{"compound": "non-crystalline Ta3N5", "system": "reaction Ta-N + H2 → Ta-H + H-N of one molecule with one Ta-N bond, at one 2.2 Å bond picked for a low transition state, with the attacked Ta bonded to 6 N, and the leaving N to 4 Ta at angles of 96°, 98° and 160° to the bond, with the molecule beside it, before it reacts", "method": "r²SCAN+rVV10", "remark": "a learned potential made the glass", "Bader charge on the attacked Ta atom [e]": 2.57, "Bader charge on the leaving N atom [e]": -1.54, "QTAIM charge of the molecule's attacking H atom [e]": 0.11, "atoms-in-molecules (AIM) net charge of the transferred hydrogen [e]": -0.16}
{"compound": "amorphous Ta2O5", "system": "reaction Ta-O + CH3OH → Ta-OCH3 + H-O of one molecule with one Ta-O bond, at one 1.84 Å bond picked as typical, with the attacked Ta bonded to 6 O, and the leaving O to 2 Ta at an angle of 145° to the bond, before the molecule comes", "method": "r²SCAN+rVV10", "remark": "a learned potential made the glass", "Bader charge on the attacked Ta atom [e]": 2.94, "Bader charge on the leaving O atom [e]": -1.14}